| Formula | Symmetry | System | Theory | Remark | γ_surf [J/m²] |
|---|---|---|---|---|---|
| Hf₅Pt₁₉ | No. 189 | (0001)-oriented surface | DFT (r2SCAN) | - | 1.79 |
| AlB2-type ThAl₂ | - | (0001)-oriented surface | DFT (PBE) | - | 1.59 |
| full-Heusler YPd₂Bi | - | (111)-oriented surface | r²SCAN+rVV10 | - | 1.22 |
| CsNiAs | No. 62 | (101)-oriented surface | DFT (r2SCAN) | - | 0.27 |
| Pd4InSb3 | Imm2 | (103) surface | r²SCAN+rVV10 | - | 1.16 |
| Ba3WO6 | Fm-3m | (210) surface | DFT (r2SCAN) | - | 0.44 |
| Sr | Fm-3m | (110) surface | DFT (r2SCAN) | - | 0.44 |
| LiYPtSb | No. 216 | (311)-oriented surface | DFT (r2SCAN) | - | 0.08 |
| C15 NaPt₂ | No. 227 | (111)-oriented surface | r²SCAN+rVV10 | - | 1.50 |
| Pd3H4 | Fm-3m | (110) surface | r²SCAN+rVV10 | - | 1.09 |
| LaTcSi | No. 198 | (110)-oriented surface | DFT (r2SCAN) | - | 0.61 |
| YOs₃B₂ | No. 191 | (202̄1)-oriented surface | DFT (PBE) | - | 2.38 |
| ThIr2H2 | P6/mmm | (0001) surface | r²SCAN+rVV10 | perhaps lowered by a distortion | 1.86 |
| CuAu3 | Pm-3m | (111) surface | DFT (PBE) | - | 0.82 |
| Y₂MgOs | No. 225 | (100)-oriented surface, different surface termination | r²SCAN+rVV10 | - | 1.47 |
| CrB-type LaGa | No. 63 | (010)-oriented surface | DFT (PBE) | - | 0.52 |
| Cd₃I₂ | No. 164 | (011̄1)-oriented surface | r²SCAN+rVV10 | - | 0.03 |
| ilmenite-type NaMgCl₃ | - | (101̄7)-oriented surface | r²SCAN+rVV10 | - | 0.32 |
| Sm3Ni2RuAl3 | P-62m | (21-31) surface, no spin | DFT (r2SCAN) | - | 1.37 |
| BaInSiH | No. 160 | (0001)-oriented surface | r²SCAN+rVV10 | - | 0.42 |
| Heusler Au₂ZrIn | No. 225 | (211)-oriented surface | DFT (r2SCAN) | - | 1.19 |
| W₂O₂Se₅ | No. 15 | (001)-oriented surface | r²SCAN+rVV10 | perhaps lowered by a distortion | 0.53 |
| KNi₂Si₂ | No. 139 | (103)-oriented surface, NSP calculation | DFT (PBE) | perhaps lowered by a distortion | 0.45 |
| ThPd | No. 62 | (102)-oriented surface | r²SCAN+rVV10 | - | 1.47 |